Tl3CrF6 (Fm-3m): calculated and measured properties

Lattice constant a: expt.: 8.98 Å (cubic high-temperature form) | calculated: PBE+U 9.182 Å